| compound | symmetry | case | functional | electron affinity [eV] |
|---|---|---|---|---|
| In2ICl | - | sheet | vdW-DF-cx | 2.9 |
| IGZO (InGaZnO4) | R3m, rhombohedral | (11-20) facet, slab thickness = 8.4 Å | LDA | 5.1 |